Calculated properties

Formula  Space group  Case  Method  Remark  Electron affinity [eV]
ZrTiI4 (zirconium titanium iodide)  Cm  free-standing 2D crystal, thickness of 2 layers  rVV10  doubtful  4.0